Computed values

monoclinic HfO2 [P21/c], Na on Hf's site, net spin 2 μB at charge +1 and 1 μB at charge 0 by HISS (remark: the same atoms are lower as another defect; the host also self-traps holes; such values missed their lab check) => vertical photoionization energy (hole release from charge +1) 2.81 eV
hydroxylated MgO(111), with 13.1 bridging OH per nm², after adsorbing 4.4 HF per nm², 0.92 nm² cell by RPBE//r²SCAN+rVV10 (remark: a rebuilt layer, which a real surface needn't reach) => shift of the vacuum level from the unmodified surface (against the potential deep in the slab) 2.38 eV
Al₃Sc [Pm3̄m, cubic], interstitial phosphorus diffusion, at the highest-energy saddle point for 3D diffusion, P coordinated by 3 Al and 2 Sc by DFT (r2SCAN) => Bader charge of P -2.42 e, Bader volume of P 24.0 Å³
(101) surface of α-cristobalite SiO₂ with a single-silanol density of 4.9 nm⁻², Si atom (in C8H11O2Si; bonded to 2 O and C, and to O of the surface) of the adsorbed product of the step O-H* + SiPh(OMe)3 → O-SiPh(OMe)2* + MeOH, areal coverage of 0.61 per square nanometer by r²SCAN+rVV10 (remark: the product may have lower forms) => bond length Si-O 1.64 Å, bond length Si-C 1.84 Å, bond length Si-O (to the surface) 1.61 Å, height above the adsorbate-free surface's top heavy atom 1.2 Å
gas-phase dissociative ionization e⁻ + ZnMe(SMe) → Zn(SMe)⁺ + CH3 + 2 e⁻ by ωB97M-V//ωB97X-D3(BJ) (remark: not checked against measurements) => thermochemical threshold energy at 0 K 10.89 eV
P42/nmc ZrO₂ with 6.25 cation% Ce layered plane by plane into adjacent cation planes normal to the polar phase's c-axis, σ = 0, Zr₃₀Ce₂O₆₄ supercell by HSE06 on r²SCAN+rVV10 geometries (remark: the same calculation in r2SCAN+rVV10 missed its lab check) => energy relative to the polar Pca21 phase 20.1 meV per formula unit
electron-attachment-induced fragmentation of vapor-phase GeH(NH₂) into Ge(NH₂)⁻ and neutral H by B2GP-PLYP-D3(BJ)//ωB97X-D3(BJ) (remark: not checked against measurements) => thermochemical threshold energy at 0 K 2.69 eV
gas-phase dissociative ionization e⁻ + Te(iPr) → Te⁺ + iPr + 2 e⁻ by B2GP-PLYP-D3(BJ)//ωB97X-D3(BJ) (remark: not checked against measurements; a structure keeps a stray imaginary mode) => thermochemical threshold energy at 0 K 10.94 eV
gaseous Hf(OEt)2⁺, doublet, cation of: diethoxohafnium by ωB97X-D3(BJ) => Hirshfeld charge on the Hf atom 1.04 e, Hirshfeld charge on each ethoxo ligand -0.02 e, Hirshfeld spin population on the Hf atom 0.97, Hirshfeld spin population on each ethoxo ligand 0.01
amorphous InGaZnO₄ with a low mass density of 5.53 g cm⁻³, O atom (bonded to 2 In and 2 Zn; 3.35 Å from the defect) at an O vacancy holding one H (charge +1; as H on metal; the missing O was bonded to 3 In and 1 Ga; nearest metals Ga at 1.9 Å, In at 2.2 Å, In at 2.4 Å, In at 2.6 Å and Zn at 3.3 Å) by LAK on r²SCAN geometries (remark: such values missed their lab check; a learned potential made the glass; includes a lasting rearrangement of the glass) => quadrupole coupling C_Q of ¹⁷O -2.50 MHz
bare Mo(110) surface, MoCl5 adsorbed on a full inhibitor layer of pyrrole (bound by pyrrole → C4H4N* + ½ H2; 4.6 per nm²), surface cell area 1.54 nm², p = 10 Pa by transition-state theory on r²SCAN+rVV10 (remark: not checked against measurements; each molecule is taken to wait as the bound ion; the adsorbed precursor is ionized, so this holds only at about one per cell; with estimated vibrations) => log10 of the equilibrium fractional coverage by the intact molecule, ignoring reactions (400 °C) 0.0
(2×1) Si(100) with H on every dimer atom, one each, etch step (*Ge)2(*SiH)SiF + HF(g) → (*Ge)2SiF2 + *SiH2 (HF breaking the Si-Si dimer bond; Ge in place of two of the site's Si neighbours), 1.18 nm² surface cell by r²SCAN+rVV10 => zero-point correction to the activation barrier (from the adsorbed state) -0.10 eV, zero-point correction to the transition-state energy (relative to the separated reactants) -0.03 eV, zero-point correction to the adsorption energy before reaction 0.07 eV, zero-point correction to the reaction energy (from the separated reactants to the product) 0.03 eV
bare IrO2(110), surface Ir atom (bonded to 5 O; 1.3 Å below the surface's top heavy atom; one of 6 alike) by PBEsol ΔSCF on r²SCAN+rVV10 geometries (remark: its lab check passed, but had no case like this; the thin slab distorts; its calibration, in a metal, may not carry over) => core-level Ir 4f7/2 binding energy (from the Fermi level, calibrated to one measured line) 61.24 eV
bare Ru(0001) surface, reaction CHO2* → CHO* + O* at a full inhibitor layer of HCOOH (bound by HCOOH → CHO2* + ½ H2; 7.6 per nm²), 1.57 nm² supercell by transition-state theory on rev-vdW-DF2//r²SCAN+rVV10 (remark: r2SCAN+rVV10 missed its lab check on layers' densities and losses; a higher saddle may lie on the way; the product can fall back, so it assumes a further step that takes 1 s; the products may lie far above their lowest places; with estimated vibrations) => log10 of the net rate per site in s⁻¹, ignoring competing reactions (150 °C) -21.3, log10 of the net rate per site in s⁻¹, ignoring competing reactions (250 °C) -17.3, log10 of the net rate per site in s⁻¹, ignoring competing reactions (350 °C) -14.6, log10 of the net rate per site in s⁻¹, ignoring competing reactions (450 °C) -12.6
first transition state in the aqueous cleavage of the Si-O bond of Si(OSiH3)2(NH2)-OSiH3 (a cluster model of silicon oxynitride) by water (helped by H3PO4), 3 further explicit waters, etchant at 1 mol/L, associative path; at this point: Si-O forms by B3LYP-D4/C-PCM => Si-O distance (bond to the leaving group) 1.610 Å, magnitude of the imaginary frequency 119 cm-1, Si-O distance (forming bond) 2.264 Å, angle between the forming bond and the bond to the leaving group 85 degrees
surface reaction AlH(CH₃)₂Cl* + Cu* → Al(CH₃)₂Cl* + CuH* on the Al-terminated (001) surface of θ-CuAl₂ by r²SCAN+rVV10//rev-vdW-DF2 (remark: the same calculation in rev-vdW-DF2 missed its lab check; an adsorbate has partly split; the surface itself rearranges) => activation barrier from the separately adsorbed reactants 0.44 eV
pristine C54 TiSi₂(001), Co atom (in C5H5Co; bonded to 5 C, and to 2 Si and 2 Ti of the surface) of reacted CoCp(CO)2 (split into C5H5Co (on Si and Ti), CO (on Ti) and CO (on Si and Ti)), areal coverage of 0.64 per square nanometer by r²SCAN ΔSCF on r²SCAN+rVV10 geometries (remark: its lab check passed, but had no case like this; the thin slab distorts; the surface is metastable, as it has a lower form; its calibration, in a metal, may not carry over; other products may be lower; less sure for a transition metal in a compound) => core-level Co 2p3/2 binding energy (from the Fermi level, calibrated to one measured line) 778.55 eV
YRu2P2 [I4/mmm], r2SCAN structure by HSE06 + Boltzmann transport with a constant mean free path (remark: the same calculation in r2SCAN missed its lab check) => apparent carrier density from the size of the mean Hall coefficient at 295 K 2.04 ×10²² cm⁻³, Hall mobility at 295 K per nm of mean free path 1.79 cm²/(V s)
an extra Zn atom in hydrogenated amorphous carbon (a-C:H) with 36% H, charge 0, mean over cells by DD-PBE0 on r²SCAN geometries (remark: not checked against measurements; the glass is a bond-switching model; a lower path may be missing) => barrier to migrate 10 Å from its lowest site 2.17 eV
beta-Si₃N₄ [P6₃/m, hexagonal], chromium at the silicon position, charge -1, spin 3/2, about Cs symmetry, nucleus: Si with 4 N at 1.66 to 1.74 Å, 2.97 Å from the atom with the most spin, mean of 2 alike by hybrid DFT (HSE06) => net spin on the atom (in its Voronoi cell) 0.020 electrons, net s spin on the atom (in its PAW sphere) 0.002 electrons, net p spin on the atom (in its PAW sphere) 0.005 electrons, net d spin on the atom (in its PAW sphere) 0.006 electrons
La on W's site in amorphous WN, mean over sites by PBEsol on r²SCAN geometries (remark: not checked against measurements; a learned potential made the glass) => substitution energy (against bulk La and bulk W) -0.70 eV
Σ31 (651)[-111] symmetric tilt grain boundary in CsCl-type NiAl by LAK + Landauer transport (remark: the same calculation in r2SCAN missed its lab check on pure metals' clean boundaries; a lower structure may exist; may depend on the cell's size) => specific resistance 0.559 fΩ m², mean electron reflection probability 36.7 %, Landauer conductance per area 0.6560 ×10¹⁵ S/m²
amorphous GeO₂ network, reaction Ge-O + HF → Ge-F + H-O of one molecule with one Ge-O bond, attack at the Ge of one GeO4 unit, 1.77 Å bond picked for low final-state energy, leaving O shared by 2 Ge with a bridging angle of 114° by r²SCAN+rVV10 (remark: this method missed its lab check on reaction energies; a learned potential made the glass) => free energy of reaction (each gas at 1 bar, 25 °C) -0.51 eV, free energy of reaction (each gas at 1 bar, 400 °C) 0.06 eV, free energy of reaction (each gas at 1 bar, 900 °C) 0.79 eV
amorphous SiC:H with a hydrogen content of 42 at.% (simulation cell Si₄₀C₄₄H₆₀), reaction Si-Si + HCl → Si-Cl + H-Si of one molecule with one Si-Si bond, at the bond with the lowest-energy activated complex found by PBE0-D3(BJ) on r²SCAN+rVV10 geometries (remark: barely checked against measurements; the glass is a bond-switching model; probably about 0.2 eV too low, to judge by coupled cluster on molecules) => activation barrier (from the molecule's lowest state beside the bond) 0.66 eV